compound, symmetry, system, functional, median mean free path of heat-carrying phonons [nm], median vg of heat-carrying phonons [km s⁻¹], median τph (heat carriers) [ps]
ScGeNbO6, P42nm, at 600 K, r2SCAN, 9.4, 4.0, 1.8
orthorhombic ordered Sc₀.₅Al₀.₅N, "Pmc2₁, No. 26", at 300 K, r2SCAN, 82, 4.9, 17
monoclinic La₂ScAlO₆, "P2₁/c, No. 14", at 600 K, r2SCAN, 11, 3.1, 3.5
scheelite-type EuVO₄, -, at 300 K, r2SCAN, 34, 2.9, 10
Ga2TeSe4, I4/m, at 600 K, r2SCAN+rVV10, 26, 1.9, 12
triclinic Ta₆S, "P1̄, No. 2", at 600 K, r2SCAN, 29, 2.2, 12
hexagonal VMo₃Se₈, "P6̄m2, No. 187", at 600 K, r2SCAN+rVV10, 50, 2.8, 12
tetragonal YBi₂O₄Cl, "P4/mmm, No. 123", at 600 K, r2SCAN, 12, 2.3, 5.2
CoCrS2, P-4m2, at 300 K, r2SCAN+rVV10, 120, 3.4, 39
trigonal Pr₂O₂S, "P3̄m1, No. 164", at 300 K, r2SCAN, 76, 2.8, 25
rock-salt BaSe, -, at 300 K, r2SCAN+rVV10, 41, 1.8, 20
monoclinic Ti₃V₂O₉, "C2/c, No. 15", at 300 K, r2SCAN+U, 44, 4.2, 6.6
rhombohedral Lu₆UO₁₂, -, at 600 K, r2SCAN, 34, 2.6, 10
MnSc2VO6, P1, at 600 K, r2SCAN+U, 20, 4.0, 4.3
vacancy-ordered double perovskite Cs₂TeCl₆, -, at 300 K, r2SCAN+rVV10, 7.4, 1.4, 4.4
orthorhombic NdPS, "Pnma, No. 62", at 300 K, r2SCAN, 38, 2.7, 14